Calculated properties

According to DFT (PBEsol), a (1 0 0)-oriented surface of TaHfVC3 (space group I4mm) (t_film = 6.3 Å) has an electron work function of 4.17 eV.